DFT results

Compound  Symmetry  System  Method  Result  lab value
Sc₄Pb₂CN₂  P3̄m1  -  DFT-r2SCAN  volumetric mass density 6.73 g/cc; formation energy ΔEcp relative to the most competing phases 158 meV atom⁻¹; cohesive energy (E_coh) 5.46 eV per atom; total density of states (TDOS) at EF 0.25 per eV per atom  -
Mo₆Os  C2/m  -  DFT-r2SCAN  formation energy per atom 0.06 eV per atom  -
Ti2N3H2  R-3m  -  r²SCAN+D4  modulus of rigidity 77 GPa; Young modulus 183 GPa  -
B2 ZrRu  -  -  DFT-r2SCAN  modulus of rigidity 89 GPa; Young modulus 231 GPa  -
ε-bismuth(III) oxide  Pccn  -  DFT-r2SCAN  theoretical VBM–CBM gap 2.70 eV  Bi2O3 (α, monoclinic, P21/c): band gap 2.85 eV
ordered Hg₀.₅Zn₀.₅Te  I4̄2d  -  the study of doping limits (r²SCAN, against HSE06's band edges)  E_pin(p-type) − E_VBM -0.35 eV; n-type doping limit below the CBM -0.11 eV  -
CuBeTe₂  R3m  -  optB86b-vdW  magnetic moment 0.00 μB per atom  -
MgGa5O8  F-43m  -  DFT-r2SCAN  formation energy per atom -2.08 eV per atom  -
BaNdAlO₄  P2₁2₁2₁  -  DFT-r2SCAN  formation energy per atom -3.38 eV per atom  -
ZnMnN₂  P3m1  -  DFT-r2SCAN  maximum on-site magnetic moment 2.62 μ_B; net magnetization 0.00 T; E(lowest non-FM order) − E(FM) -7 meV per magnetic atom  -
Zr₁₅WN₁₆  Im3̄m  (100)-oriented surface  the study of adsorption in HSE06 (starting from r²SCAN's structures)  HSE06 adsorption energy of H -0.95 eV  -
Cd₂Zn₂(SH)S₃Br  P2₁/m  (001)-oriented surface  r²SCAN+rVV10  ionization potential (semilocal DFT) 6.93 eV; depth of the conduction band minimum below the vacuum level in semilocal DFT 4.74 eV  -
YNi₆Ge₆  P6/mmm  slab: large  DFT-r2SCAN  E_ads(H) from r2SCAN -0.25 eV; E_ads(S) from r2SCAN -1.71 eV; r²SCAN adsorption energy difference ΔE_H* − ΔE_S* 1.46 eV  -
Cs₂ZrSnTe₄  P2/c  -  r²SCAN+rVV10  modulus of rigidity 17 GPa; Young modulus 44 GPa  -
Zr₃SeS  P4/nmm  -  r²SCAN+D4  magnetic moment 0.00 μB per atom  -
AuPS  Pnma  -  DFT-r2SCAN  atomic volume 21.6 Å^3/atom  -
Pd₂Sc₂₃Ga₇O₄₈  P1  -  DFT-HSE06  theoretical band gap with SOC 2.59 eV; formation energy ΔEcp relative to the most competing phases 31 meV atom⁻¹  -
Li4CaO  P4/nmm  -  DFT-r2SCAN  volumetric mass density 1.26 g/cc; formation energy ΔEcp relative to the most competing phases 40 meV atom⁻¹; cohesive energy (E_coh) 2.90 eV per atom; total density of states (TDOS) at EF 0.32 per eV per atom  -
Ca₃CdO₄  I4/mmm  -  DFT-HSE06  formation energy per atom -2.52 eV per atom  -
MnFe₅Al₆  Cmmm  -  r²SCAN, from the Fermi surface  ⟨ωp⟩ 2.83 eV  -
CaAs  P-62m  -  DFT-r2SCAN  modulus of rigidity 32 GPa; Young modulus 80 GPa  -
Ca₂IrSi₃  P6/mmm  -  DFT-r2SCAN  formation energy per atom -0.68 eV per atom  -
Bi3OTe3  P63/m  (10-10) surface  r²SCAN+rVV10  γ_surf 0.41 J/m2  -
NaPd3AsP5  C2/c  -  DFT-HSE06  theoretical VBM–CBM gap 1.12 eV  -